Calculated properties

Q: What does PBEsol ΔSCF on r²SCAN+rVV10 geometries give for a surface Al atom (bonded to 3 O, and to O of the adsorbate; 0.2 Å below the adsorbate-free surface's top heavy atom) beside intact adsorbed EtOH on bare a-Al2O3 surface (at a coverage of 0.90/nm²) (remark: one small patch, and a learned potential made the glass; at best metastable, as a reacted form is lower)?
A: The Al 2p3/2 binding energy shift relative to the substrate peak is -0.42 eV.

Task: estimate the r²SCAN ΔSCF on r²SCAN+rVV10 geometries result for a surface Al atom (bonded to 3 N and F; 1.8 Å below the adsorbate-free surface's top heavy atom; Al-N 1.87 to 1.93 Å, Al-F 1.91 Å) beside intact adsorbed Hf(NMe2)4 on (0001)-oriented AlN with three-quarters of a monolayer of fluorine atoms, referenced to the topmost aluminum layer (at a coverage of 1.00/nm²) (remark: its lab check passed, but had no case like this; the slab has an unscreened polarization field; partly dissociated, with a bond stretched by over 18%; the slab's own field lowers the top's lines by roughly 0.55 eV against the substrate's; a bond of the surface opens).
Answer: Al 2p3/2 binding energy shift relative to the substrate peak 0.78 eV and initial-state Al 2p3/2 chemical shift referenced to the substrate signal 0.61 eV

Task: estimate the r²SCAN ΔSCF on r²SCAN+rVV10 geometries result for an Al atom (bonded to 2 C and Cl, and to O of the surface) of intact adsorbed AlEt2Cl on α-cristobalite SiO2(101) with 4.9 single silanols per nm² (coverage 0.61 per nm²) (remark: not checked against measurements).
Answer: core-level Al 2p3/2 binding-energy shift (relative to Al bonded to 2 C and Cl in gaseous AlEt2Cl) -1.12 eV, initial-state part of the Al 2p3/2 shift (relative to Al bonded to 2 C and Cl in gaseous AlEt2Cl) -0.40 eV and final-state (screening) part of the Al 2p3/2 shift (relative to Al bonded to 2 C and Cl in gaseous AlEt2Cl) -0.72 eV